Simulation summary

r²SCAN+rVV10 run on RaTe₃ (radium telluride) (P4₂/ncm) finished: modulus of rigidity (G) = 11 GPa, Young's modulus (Y) = 29 GPa
r²SCAN run on Ti₃Mo₁₈Re₆Se₃₂ (titanium molybdenum rhenium selenide) (P1) finished: modulus of rigidity (G) = 28 GPa, Young's modulus (Y) = 70 GPa
r²SCAN run on Fe₄Al₅ intermetallic (I4/mmm) finished: modulus of rigidity (G) = 42 GPa, Young's modulus (Y) = 113 GPa
r²SCAN+U run on ramsdellite MnO2 (Pnma) finished: modulus of rigidity (G) = 83 GPa, Young's modulus (Y) = 210 GPa
r²SCAN run on Co₄Pd₆Pt₄Be intermetallic (I4/mmm) finished: modulus of rigidity (G) = 69 GPa, Young's modulus (Y) = 186 GPa
r²SCAN run on Mn3OsIr8B4 (R3m) finished: modulus of rigidity (G) = 133 GPa, Young's modulus (Y) = 343 GPa
r²SCAN+U run on vanadium(IV) oxide(M) finished: modulus of rigidity (G) = 100 GPa, Young's modulus (Y) = 257 GPa
PBEsol run on Ti₁₂Mn₁₂N₅ (titanium manganese nitride) (F-43m) finished: modulus of rigidity (G) = 124 GPa, Young's modulus (Y) = 314 GPa